DFT results

r2SCAN+rVV10 run on La6As2TeS3 in C2/m, No. 12 finished: elastic tensor component C11 = 173 GPa, elastic tensor component C12 = 25.6 GPa, elastic tensor component C13 = 29.9 GPa, elastic tensor component C22 = 130 GPa, elastic tensor component C23 = 73.3 GPa, elastic tensor component C33 = 124 GPa